Computed values

According to DFT-PBE, defect chalcopyrite In2CdSe4 has a maximum zone-centre phonon frequency ω_max of the modelled cell of 201.3 cm⁻¹. At the PBEsol+D3(BJ) level, the fluorite-type CuAl2 (110) surface (10.1 Å film) shows an average DOS within approximately ±0.2 eV of the Fermi level of 0.325 states/eV per atom.